Computed values

With DFT (r2SCAN), we obtain for a (101)-oriented surface of scheelite ScVO4 (13.2 Å film) an ionization potential (IP) of 6.8 eV.

With SOGGA, we obtain for a neutral Zn vacancy (site 2 of 5) in Cd5Zn5S8Se2 [Cm] (40-atom cell) (remark: doubtful: the moment doesn't fit the electron count, so bands are partly filled on this k-mesh) a net magnetic moment of the simulation cell (spin only) of 0.894 Bohr magnetons and a maximum local spin moment of 0.188 Bohr magnetons.

With HSE12s, we obtain for a (010)-oriented surface of Ca5MnP4 [Cm] (6.1 Å film) (remark: not the ground state) a maximum local spin moment of 4.361 Bohr magnetons.

With hybrid DFT (HSE06), we obtain for a (11-20)-oriented surface of CaLaNi4Ge2 [P-6m2] (8.1 Å film) (remark: doubtful) an average DOS within approximately ±0.2 eV of the Fermi level of 0.526 states/eV per atom.

With r²SCAN+rVV10, we obtain for the point defect Fe_Pt (site 2 of 2) in HfSnPt2Se8 [P2/m] (1 in 4) a lattice parameter along the a axis of 6.399 Å, a b of 3.757 Å, a lattice constant c of 11.68 Å, a ⟨d⟩ from the doped site to its 6 NNs of 2.510 Å and a ΔV/V (per-atom volumes) of -1.641 %.

Calculations on the point defect P_O in AlNbO4 [F-43m] (1 in 16) with DFT (r2SCAN) yield a lattice parameter along the a axis of 8.144 Å, a ⟨d⟩ from the doped site to its 2 NNs of 2.407 Å and a ΔV/V (per-atom volumes) of -4.639 %.

Calculations on Al2B2PSb2As [Cm] with DFT (r2SCAN) yield a mean atomic volume of 20 Å³/atom.

Calculations on Sn substituting for Nb (12-fold site) in Nb5Se4 [I4/m] (1 in 15) with MS-B86bl (remark: doubtful: it includes the strain energy of another functional's geometry) yield a substitution energy of 1.8 eV.

Calculations on a (010)-oriented surface of double perovskite La2NiRuO6 (8.5 Å film) with r²SCAN+rVV10 yield an EA of 4.0 eV.

With DFT (r2SCAN), we obtain for the point defect Mg_Nb in NbO [Pm-3m] (1 in 12) an average DOS within approximately ±0.4 eV of the Fermi level of 0.327 states/eV per atom.

Calculations on a (100)-oriented surface of Hf2Rh2In [P4/mbm] (11.3 Å film) with DFT-PBEsol yield an electron work function of 3.8 eV.

Calculations on KAt [Fm-3m] with TM yield a mean atomic volume of 46 Å³/atom.